Calculated properties

With r²SCAN+rVV10, we obtain for a gain peak (mostly the bend of NH bonded to C and two Mo) in the infrared difference spectrum (after less before, reacting groups only, field normal to the surface, 20 cm-1 line width) of the step aniline → NHPh* + H* (aniline dissociates at a bond to H) on bare Mo(110) (1.1 nm² cell) (remark: not checked against measurements; the product may have lower forms) an increase in infrared intensity per cell (equivalent single line of the same height) of 1.8 km/mol.
Calculations on the recoil ejection of F from the surface of fluorinated anatase TiO2(001), with 4.7 terminal F per nm² (outward normal impulse on an outermost fluorine atom bound to 1 surface titanium atom, 1.28 nm² simulation cell at 0 K) with r²SCAN molecular dynamics (remark: not checked against measurements; from the kinematics of one elastic head-on hit from behind, so not a sputtering threshold) yield an E_min for He ions to deliver the threshold recoil of 12.1 eV, an E_min for Ne ions to deliver the threshold recoil of 6.99 eV, an E_min for Ar ions to deliver the threshold recoil of 7.99 eV, an E_min for Kr ions to deliver the threshold recoil of 11.6 eV, an E_min for Xe ions to deliver the threshold recoil of 15.8 eV and an electron energy Ee required to produce the threshold recoil in a head-on elastic collision of 57.3 keV.
With hybrid DFT (HSE06), we obtain for a Ba dopant on a Zr site (BaZr) in polar orthorhombic zirconium oxide (each chemical potential set to the energy per atom of the pure element) (remark: a hybrid suits this metal reservoir poorly; not checked against measurements) a charge-state 0 formation energy (EF at the VB maximum) of 8.17 eV.
Calculations on Mn on Ga's site next to O on N's site in wurtzite GaN [P63mc] (charge +1, spin 2, about Cs symmetry, nucleus: N with 1 Mn at 1.93 Å and 3 Ga at 1.97 to 1.98 Å, 1.93 Å from the atom with the most spin) with PBEsol on HSE06 geometries yield an a_iso(¹⁴N) of -1.90 MHz, a ¹⁴N anisotropic hyperfine constant b (A∥ = a + 2b) of -1.06 MHz, a ¹⁴N quadrupole coupling constant e²qQ/h of 0.75 MHz and a site spin magnetisation (Voronoi-cell integration) of 0.001 electrons.
Calculations on an O atom (bonded to 1 Ti at 1.98 Å and 2 Hf at 2.12 Å; 2.4 Å from the defect's centre; 1.9 Å into the monoclinic HfO2(010) from the electrode's outer plane) at an O vacancy (4.1 Å into the monoclinic HfO2(010) from the electrode's outer plane) in a stack of TiN(001)/monoclinic HfO₂(010)/TiN(001) capacitor with excess oxygen (7.5 atoms/nm²) with r²SCAN ΔSCF (remark: atoms' shifts narrowly missed their lab check; one small model of the interface; includes a wider rearrangement of the stack; atoms move off their sites; the defect has rebonded away from its first site; a lower structure may be missing; the oxide's binding energies are probably too high) yield a Fermi-level-referenced O 1s binding energy (calibrated with one measured line) of 530.45 eV.
Calculations on Ru at the Σ3 (112)[1-10] symmetric tilt grain boundary in fcc Ir (substituting for Ir, 1.38 solute atoms per nm²) with LAK + Landauer transport (remark: the same calculation in r2SCAN missed its lab check on pure metals' clean boundaries; the solute hardly binds there; the solute's site lies off the boundary plane; may not be converged) yield a solute-induced increase in specific grain boundary resistance of 0.014 fΩ m², a resistance–area product (RA) of 0.617 fΩ m², a mean electron reflection probability of 54.7 % and an area-normalized Landauer conductance of 0.8874 ×10¹⁵ S/m².
Calculations on an O atom (bonded to 1 Ga and 3 Zn; 3.41 Å from the defect) at an O vacancy holding one H (charge +1; as H on metal; the missing O was bonded to 1 Ga and 3 Zn; nearest metals Ga at 1.8 Å, Zn at 2.3 Å, Zn at 2.4 Å, Zn at 2.5 Å and Zn at 3.6 Å) in amorphous Ga-Zn oxide (Ga:Zn = 1:2) with DFT (r2SCAN) (remark: not checked against measurements; a learned potential made the glass; without the cell's charged background, about 0.2 eV higher per unit of positive charge; with the core hole its sign may differ) yield an initial-state ΔBE(O 1s) vs. the O mean in the defect-free film of 0.17 eV and a ΔEB(O 1s, initial state) with respect to the same site in the defect-free cell of -0.13 eV.
Calculations on a Si atom (bonded to 1 H at 1.49 Å and 3 Si at 2.32 to 2.33 Å; bonded to the added H; 2.0 Å into the Si from the interface) at a Si vacancy with added H (charge -1; 3.0 Å into the Si from the interface) in a stack of model 3 of the SiO₂/Si(001) interface with PBEsol ΔSCF on HSE06 geometries (remark: atoms' shifts narrowly missed their lab check; one small model of the interface; atoms move off their sites; the frozen core made Si's shifts 12% too large in test molecules) yield a ΔBE(Si 2p) vs. the interior mean of defect-free Si of -0.48 eV, a Si 2p core-level shift in the initial-state approximation, relative to the average for atoms inside the silicon in the absence of the defect of -0.71 eV and a core-hole relaxation contribution to the Si 2p photoelectron binding-energy shift, with zero at the mean line inside the defect-free silicon of 0.23 eV.
Calculations on an F atom (bonded to Ga of the surface; F-surface Ga 1.76 Å) of reacted NF3 (split into FN (on As and Ga) and 2 × F (on Ga)) on bare GaAs(110) (coverage 0.74 per nm²) with PBEsol ΔSCF on r²SCAN+rVV10 geometries (remark: not checked against measurements; other products may be lower) yield a F 1s binding energy minus that of F bonded to N in gaseous NF₃ of -6.28 eV.
Calculations on a Hf substitutional (HfC) in diamond (carbon) (energetically preferred configuration in each charge state) with DFT (r2SCAN) yield a min eig(Pij), elastic dipole tensor, q = -1, EF − E_VBM = 0 (positive for expansion) of 39.6 eV, an elastic dipole P_mid (intermediate eigenvalue, positive for outward expansion of the crystal), charge -1, EF = VBM of 50.7 eV and a P_max(q = -1, EF = E_VBM), largest eigenvalue of the elastic dipole tensor (positive = expansion) of 50.7 eV.
Calculations on a short-circuited VN(111)/ZnO(0001)/VN(111) capacitor with a wurtzite film and V-terminated electrodes (8 cation planes thick, rock-salt VN strained to fit the film, single domain, planes counted from the interface that the polarization points away from) with r²SCAN+rVV10 (remark: not checked against measurements; an electrode reconstructed; an interface reacted) yield a local cation–anion polar displacement normal to the interface at cation plane 7 of 0.73 Å and a local cation–anion polar displacement normal to the interface at cation plane 8 of -1.72 Å.
With r²SCAN-D4/SMD//B3LYP-D4 with no outer waters, we obtain for the aqueous conversion of [Cd(C2H8N2)2(H2O)2]²⁺ (distorted octahedral, singlet, ligand bound by 4 amine N) to [Cd(C2H8N2)2]²⁺ (tetrahedral, singlet, ligand bound by 4 amine N) (balanced by liquid water; ligand, in any protonation state: ethylenediamine) (remark: not checked against measurements) a standard Gibbs energy difference (products − reactants) at 25 °C of 5.7 kJ/mol.
With r²SCAN ΔSCF on r²SCAN+rVV10 geometries, we obtain for an I atom (in I3Sn; bonded to Sn) of the adsorbed product of the step O-H* + SnI4 → O-SnI3* + HI on hydroxylated wurtzite ZnO(0001), with 5.6 bridging OH per nm² (coverage 0.92 per nm²) (remark: not checked against measurements; the slab has an unscreened polarization field; the product may have lower forms) an I 3d5/2 CLS in the initial-state approximation, relative to I bonded to Sn in isolated SnI₄ molecules of -1.72 eV.
Calculations on the aqueous cleavage of the Hf-N bond of Hf(NH2)3-NHHf(NH2)3 (a cluster model of a nitrogen-rich nitride of Hf) by H2O2 (keeping its O-O bond) (3 added explicit waters, c(etchant) = 1 mol/L, via initial addition of the new group to the metal) with LC-ωPBE-D3(BJ)/SMD//B3LYP-D4 (remark: this method missed its lab check; rough, as its top isn't a saddle; the metal has fewer neighbors than in many solids, so may react far more easily than its film; the metal may hold too few waters; ωB97M-V's barriers on metals are below measured ones; forms with a further bridge, which can be much lower, were left out) yield a log₁₀(k_TST/s⁻¹) per bond (25 °C, [etchant] = 1 M) of 2.9.
Calculations on SiMe3Cl adsorbed on bare amorphous Al2O3 (coverage 0.90 per nm², reacted: split into SiC3H9 (on O) and Cl (on Al), 1 Si-Cl bond opened) with ωB97M-V//r²SCAN+rVV10 (remark: not checked against measurements; one small patch, and a learned potential made the glass; other products may be lower) yield an E_ads for reactive adsorption from the gas phase (negative if exothermic) of -2.44 eV.
With DFT (r2SCAN), we obtain for an O dopant on an As site (OAs) in aluminum arsenide (charge -1, Cs symmetry, local vibrational mode: the 2nd highest of 8) a harmonic frequency ω of 460 1/cm, a harmonic mode frequency ω (64-site supercell, Brillouin zone sampled at one point) of 459 1/cm and a harmonic LVM frequency with the defect's ¹⁶O replaced by ¹⁸O of 452 1/cm.
With LAK on r²SCAN geometries, we obtain for an In atom (neighbours O at 2.10, 2.15, 2.20, 2.25 and 2.63 Å; H at 1.98 Å; nearest metal Zn at 3.07 Å; 1.98 Å from the defect) at an O vacancy holding one H (charge 0; as H on metal; the missing O was bonded to 4 In; nearest metals In at 1.9 Å, In at 2.0 Å, In at 2.5 Å, In at 2.9 Å and In at 4.1 Å) in a-InGaZnO (In:Ga:Zn = 10:1:1) (remark: a learned potential made the glass; it may ionize in a larger cell; this form is never the stable one in HSE06) a s-like net spin within the atom's PAW radius of 0.020 electrons, a np↑ − np↓ within the atomic PAW sphere of 0.019 electrons and an atomic d spin population ρd within the PAW radius of 0.009 electrons.
Calculations on a Ga atom (with a share of the trapped electrons; neighbours O at 1.89, 1.92 and 1.94 Å; nearest metal In at 2.60 Å; 1.66 Å from the defect) at an O vacancy with one H 2.1 Å away (charge -1; as H on metal; the missing O was bonded to 3 Ga; the metals nearest to the vacant site are Ga at 1.7 Å, In at 1.7 Å, Ga at 2.7 Å, Ga at 3.3 Å and Ga at 3.4 Å) in amorphous In-Ga oxide (In:Ga = 1:1) with DFT (r2SCAN) (remark: such values missed their lab check; a learned potential made the glass; metals trap two of the electrons, and in HSE06 such forms are almost never as stable as charge +1; includes a lasting rearrangement of the glass) yield a NQCC C_Q for Ga-71 of -25.6 MHz and an electric-field-gradient (EFG) asymmetry η of 0.46.
With ωB97M-V/C-PCM//B3LYP-D4, we obtain for Si-C bond rupture in the SiF₃-C₂H₅ model cluster by OH⁻(aq), representing a pristine or plasma-processed low-k film (3 extra explicit H2O, [etchant] = 1 M, associative pathway) (remark: this method missed its lab check; the change with temperature is unreliable) a log₁₀(k_TST/s⁻¹) per bond (80 °C, [etchant] = 1 M) of -8.0.
Calculations on AlH2(iPr-amd) adsorbed on Al-terminated θ-CuAl2(001) (iPr-amd: N,N'-diisopropylacetamidinate) with detailed balance with unit sticking on optB88-vdW//rev-vdW-DF2 (remark: the same calculation in rev-vdW-DF2 missed its lab check on binding energies) yield a log10 k_des (s⁻¹) at 200 °C of 1.4.
Calculations on a complex of interstitial N and a Ti dopant on a Hf site (Nᵢ–Ti_Hf) in monoclinic hafnium dioxide [No. 14] (charge +2, spin 1/2, about C1 symmetry, nucleus: O with 4 Hf at 2.08 to 2.26 Å, 2.46 Å from the atom with the most spin) with hybrid DFT (HSE06) yield a Np↑ − Np↓ in the atom's PAW sphere of 0.012 electrons.
With LAK on r²SCAN geometries, we obtain for an O atom (bonded to 3 In and 1 Zn; 3.33 Å from the defect) at an O vacancy (charge 0; the missing O was bonded to 2 In and 1 Ga; nearest metals Ga at 1.6 Å, In at 1.8 Å, In at 2.5 Å, In at 3.3 Å and In at 3.5 Å) in amorphous In-Ga-Zn oxide (In:Ga:Zn = 4:1:1) (remark: such values missed their lab check; a learned potential made the glass; the sign means little, as η is near 1) a nuclear quadrupole coupling constant C_Q of ¹⁷O of 2.25 MHz.
With HSE06 on r²SCAN geometries, we obtain for Cu replacing Si at the C-core Frank partial of vacancy type in hexagonal silicon carbide [No. 186] (4H polytype, b = 1/4[0001], line direction ⟨11-20⟩, fault plane (0001), lowest-energy core found, one defect every 12.3 Å along the line) (remark: the same calculation in r2SCAN missed its lab check in Si; the clean core has a lower form, which was corrected for; the core shifts or is rebuilt, so it depends on the defects' spacing) a dislocation binding energy for a Fermi level 0.74 eV above the valence band maximum, positive if attractive of 3.89 eV and a dislocation binding energy for a Fermi level 2.27 eV above the valence band maximum, positive if attractive of 2.50 eV.
With RPBE on r²SCAN geometries, we obtain for Sb migration by the vacancy mechanism in HfN [Fm-3m] (on Hf's site, paired with a vacancy of Hf) (remark: the same calculation in r2SCAN missed its lab check) a Q at fixed vacancy concentration of 3.80 eV.